Mo3S2Se4 (Cm), sheet, 1 layer; r²SCAN+D3(BJ); cleavage energy 0.46 J/m²
Zr2SSe3 (Pmn21), sheet, 2 layers; r²SCAN+D3(BJ); cleavage energy 0.34 J/m²
RhGaSe3 (P2_1/m), 2D sheet, 1 layer; rVV10 (remark: doubtful: differences from other cells or methods may come from unequal k-meshes, smearings or other settings); cleavage energy 0.39 J/m²
ScOBr (Pmmn), sheet, 1 layer; r²SCAN+D3(BJ)-ATM; cleavage energy 0.19 J/m²
Ni5AsTe2 (I4/mmm), sheet, 3 layers; r²SCAN+D3(BJ) (remark: doubtful); cleavage energy 0.57 J/m²
Sn2PtSe6 (C2/m), sheet, 2 layers; rVV10; cleavage energy 0.45 J/m²
BiTeSe4 (P2/m), sheet, 1 layer; LDA; cleavage energy 0.35 J/m²
LuScS2Br2 (Pmm2), 2D sheet, 2 layers; rVV10; cleavage energy 0.29 J/m²
Nb2Se (P4/nmm), 2D sheet, 3 layers; rev-vdW-DF2; cleavage energy 0.50 J/m²
MgSn3O4 (C2/m), 2D sheet, 1 layer; r²SCAN+D3(BJ); cleavage energy 0.42 J/m²
SnWMoS6 (Cm), 2D sheet, 2 layers; HSE06+D3; cleavage energy 0.26 J/m²
NbSe2I2 (C2/m), 2D sheet, 2 layers; HSE06+D3; cleavage energy 0.18 J/m²
Mo2ReS5Te (Cm), 2D sheet, 1 layer; r²SCAN+D3(BJ); cleavage energy 0.45 J/m²
TaMoS2Se2 (P2/m), 2D sheet, 2 layers; r²SCAN+D3(BJ); cleavage energy 0.47 J/m²
2H-tungsten disulfide, 2D sheet, 2 layers; r²SCAN+D3(BJ); cleavage energy 0.48 J/m²
PdNb2S4Se2 (C2/m), sheet, 1 layer; r²SCAN+D3(BJ); cleavage energy 0.44 J/m²